Calculated properties

- GaFeAg2O4 (space group No. 164): r2SCAN+SOC Fe orbital moment for magnetization along [−0.16 −0.32 1] 0.019 μB, orbital magnetic moment of iron with spins along the a axis 0.015 μB
- AlNi3MnLa (space group No. 187): r2SCAN+SOC μ_orb of La (spins ∥ c) -0.015 μB, μ_orb of Mn (spins ∥ c) 0.000 μB, μ_orb of Al (spins ∥ c) -0.004 μB, orbital magnetic moment of lanthanum with spins along the a axis -0.007 μB, orbital magnetic moment of manganese with spins along the a axis 0.011 μB
- Pd8Fe2As (space group No. 12): r2SCAN+SOC orbital moment μL of Fe for b-axis magnetisation 0.055 μB, orbital moment μL of As for b-axis magnetisation -0.003 μB, Fe orbital moment for magnetization along [0.14 0 1] 0.059 μB, As orbital moment for magnetization along [0.14 0 1] -0.001 μB
- Fe2RhO (space group P3m1): r2SCAN+SOC μ_orb of Rh (spins ∥ c) 0.056 μB, μ_orb of O (spins ∥ c) 0.002 μB, orbital magnetic moment of rhodium with spins along the a axis 0.064 μB, orbital magnetic moment of oxygen with spins along the a axis 0.000 μB